- monoclinic hafnium oxide (P2₁/c), ruthenium-on-hafnium substitution (RuHf), net spin 3 μB at charge +1 and 2 μB at charge 0: HISS (remark: the host also self-traps holes; such values missed their lab check) PL FWHM (0 K, hole capture, initial charge 0) 0.51 eV